{"formula": "ZrS2", "sg": "P63mc, No. 186", "case": "+3% axial strain in the [11-20] direction", "xc": "HISS", "calculated band gap Eg [eV]": 2.3, "experiment": "unstrained ZrS2 (P-3m1): band gap 1.82 eV"}
{"formula": "YbHgSn", "sg": "P63mc, No. 186", "case": "-1% isotropic strain within the (0001) plane", "xc": "r²SCAN+SOC", "volume [Å³ per atom]": 25}
{"formula": "TiNbP2", "sg": "P-3m1, No. 164", "xc": "SOGGA", "calculated band gap Eg [eV]": 0.0}
{"formula": "Ba2Nb2O7", "sg": "C2/m, No. 12", "xc": "GGA-PBEsol", "ε(0)": 8}
{"formula": "ScTiCu4ZnAl", "sg": "P4/mmm, No. 123", "xc": "LAK", "ΔEf [eV/atom]": -0.3}
{"formula": "MgNb2Si2", "sg": "P4/mbm", "xc": "GGA-PBEsol", "ΔEf [eV/atom]": -0.5}
{"formula": "L12 MnNi3", "sg": "Pm-3m, No. 221", "case": "-2% axial strain in the [110] direction", "xc": "PET-OMat-S (machine-learned potential)", "ΔE vs. the undeformed cell [meV per atom]": 3.727, "σ (uniaxial, tension positive) [GPa]": -5.487}
{"formula": "Y2O3", "sg": "C2/m, No. 12", "xc": "PET-OMat-S+D3(BJ) (machine-learned potential)", "frequency of the highest optical mode at Γ in the computed cell [cm⁻¹]": 595.2}